1. free-standing ZrO2 slab (parent phase: polar orthorhombic Pca21, orientation: (100), cation layers: 6), polar axis: c, adsorbed HCl: 1 per face, cell area: 26 Å²: LDA on r2SCAN+rVV10 geometries (remark: not checked against measurements; sensitive to the arrangement of H) abs(E_vac(top face) − E_vac(bottom face)) 0.00 eV
2. a free-standing (100) film of 8 cation layers cut from tetragonal (P42/nmc) HfO2, indexed on a 3.6 × 3.6 × 5.2 Å cell, with 3 H2O taken up on each face per 37 Å² cell: LDA on r2SCAN+rVV10 geometries (remark: not checked against measurements; it may have no barrier to the lower form; some molecules are loosely bound and turn easily; sensitive to the arrangement of H; only metastable) abs(E_vac(top face) − E_vac(bottom face)) 0.01 eV
3. free-standing Hf0.5Zr0.5O2 slab (parent phase: polar orthorhombic Pca21, orientation: (110), cation layers: 8), 4 H2O adsorbed for every 37 Å² of each face, alternately stacked Hf and Zr planes, polar direction parallel to c: r2SCAN on r2SCAN+rVV10 geometries (remark: not checked against measurements; some molecules are loosely bound and turn easily; sensitive to the arrangement of H) abs(E_vac(top face) − E_vac(bottom face)) 0.00 eV